{"formula": "CsSbClF3 (112)", "sg": "No. 121", "case": "outermost layer SbF2, subsurface 2 F, from the bulk band edges", "xc": "HSE", "VBM depth below vacuum [eV]": 6.7}
{"formula": "Hg2AgBS4 (010)", "sg": "No. 31", "case": "outermost layer 2 S, subsurface 2 Hg, from the bulk band edges", "xc": "HSE", "VBM depth below vacuum [eV]": 6.4}